DFT results

Q: What does optB86b-vdW on r2SCAN geometries give for iron diffusion via vacancies in molybdenum monocarbide (space group P-6m2, #187) (Mo-substitutional, in a pair with V_Mo, rich limits at Δμi = 0 or zero vacancy formation energy, whichever is reached first, without other compounds) (remark: the same calculation in r2SCAN missed its lab check; diffusion in real samples may be far faster)?
A: The activation energy of diffusion with equilibrium vacancies, Mo-rich is 9.06 eV and the activation energy of diffusion with equilibrium vacancies, C-rich is 8.61 eV.